At the EAM (force field) level, MoPt₃Cu₂ (P4/mmm, #123) shows a C44 of 74.28 GPa, a Hill-averaged Poisson ratio of 0.386, a longitudinal sound velocity v_l (polycrystalline) of 3.996 km/s, a transverse sound velocity v_t of the polycrystalline aggregate of 1.724 km/s and a θ_D^el of 241.7 K. According to PET-MAD-S 1.6 (machine-learned potential), RbBe4As3 (P4/mmm) has a C44 of 30.99 GPa, a Hill-averaged Poisson ratio of 0.197, a longitudinal sound velocity v_l (polycrystalline) of 5.036 km/s, a transverse sound velocity v_t of the polycrystalline aggregate of 3.095 km/s and a θ_D^el of 389.0 K. At the PET-OMat-S (machine-learned potential) level, Sr2BN2Cl (R-3m) shows a C44 of 10.15 GPa, a Hill-averaged Poisson ratio of 0.332, a longitudinal sound velocity v_l (polycrystalline) of 4.554 km/s, a transverse sound velocity v_t of the polycrystalline aggregate of 2.285 km/s and a θ_D^el of 275.8 K. At the GFN1-xTB (tight binding) level, In₃Al₂P₄As (R3m, #160) shows a C44 of 21.37 GPa, a Hill-averaged Poisson ratio of 0.332, an empirical-model Hv of 3.818 GPa, a longitudinal sound velocity v_l (polycrystalline) of 4.977 km/s, a transverse sound velocity v_t of the polycrystalline aggregate of 2.496 km/s and a θ_D^el of 287.2 K. According to PET-MAD-S 1.6+D3(BJ) (machine-learned potential), Al₅As₃Sb₂ (R3m, #160) has a C44 of 31.06 GPa, a Hill-averaged Poisson ratio of 0.268, an empirical-model Hv of 5.115 GPa, a longitudinal sound velocity v_l (polycrystalline) of 5.173 km/s, a transverse sound velocity v_t of the polycrystalline aggregate of 2.913 km/s and a θ_D^el of 329.6 K. According to rVV10, La4Sb2S3 (P-3m1) has a C44 of 0.99 GPa. At the PET-OMAD-S (machine-learned potential) level, Ga₂AlBN₄ (P4̄2m, #111) shows a C44 of 177.6 GPa, a Hill-averaged Poisson ratio of 0.244, an empirical-model Hv of 20.66 GPa, a longitudinal sound velocity v_l (polycrystalline) of 8.940 km/s, a transverse sound velocity v_t of the polycrystalline aggregate of 5.205 km/s and a θ_D^el of 809.3 K. At the PBEsol level, InNiSb (F4̄3m, #216) shows a C44 of 32.57 GPa, a Hill-averaged Poisson ratio of 0.328, a longitudinal sound velocity v_l (polycrystalline) of 4.206 km/s, a transverse sound velocity v_t of the polycrystalline aggregate of 2.130 km/s and a θ_D^el of 263.0 K. At the PET-OMat-S (machine-learned potential) level, Mg3Cu4Al (P4/mmm) shows a C44 of 69.33 GPa, a Hill-averaged Poisson ratio of 0.285, a longitudinal sound velocity v_l (polycrystalline) of 5.122 km/s, a transverse sound velocity v_t of the polycrystalline aggregate of 2.810 km/s and a θ_D^el of 379.1 K. According to AM05, half-Heusler TiPdGe has a C44 of 77.51 GPa, a Hill-averaged Poisson ratio of 0.335, a longitudinal sound velocity v_l (polycrystalline) of 5.474 km/s, a transverse sound velocity v_t of the polycrystalline aggregate of 2.725 km/s and a θ_D^el of 354.5 K. According to PET-OMat-S (machine-learned potential), Nb2Rh (I4/mcm) has a C44 of 34.69 GPa, a Hill-averaged Poisson ratio of 0.410, a longitudinal sound velocity v_l (polycrystalline) of 5.140 km/s, a transverse sound velocity v_t of the polycrystalline aggregate of 2.009 km/s and a θ_D^el of 261.6 K. According to PET-OMAD-S (machine-learned potential), SrZn₂P₂ (P3̄m1, #164) has a C44 of 39.34 GPa, a Hill-averaged Poisson ratio of 0.230, a longitudinal sound velocity v_l (polycrystalline) of 5.225 km/s, a transverse sound velocity v_t of the polycrystalline aggregate of 3.095 km/s and a θ_D^el of 376.8 K. According to MACE-MPA-0 (machine-learned potential), NaAlSnO₄ (I4̄, #82) has a C44 of 27.10 GPa, a Hill-averaged Poisson ratio of 0.272, a longitudinal sound velocity v_l (polycrystalline) of 4.596 km/s, a transverse sound velocity v_t of the polycrystalline aggregate of 2.570 km/s and a θ_D^el of 336.2 K. According to PET-OMat-S (machine-learned potential), VNb₃C₂N₂ (P4/mmm, #123) has a C44 of 103.6 GPa, a Hill-averaged Poisson ratio of 0.287, a longitudinal sound velocity v_l (polycrystalline) of 8.030 km/s, a transverse sound velocity v_t of the polycrystalline aggregate of 4.390 km/s and a θ_D^el of 660.1 K. At the EAM (force field) level, Ni₅PdCu₂ (I4/mmm, #139) shows a C44 of 98.61 GPa, a Hill-averaged Poisson ratio of 0.306, a longitudinal sound velocity v_l (polycrystalline) of 5.083 km/s, a transverse sound velocity v_t of the polycrystalline aggregate of 2.686 km/s and a θ_D^el of 394.0 K. At the HSE06 level, NaHgSbO₄ (I4̄, #82) (remark: doubtful: it relaxed to a cell whose proportions differ from the given one's by over 8%) shows a C44 of 11.00 GPa.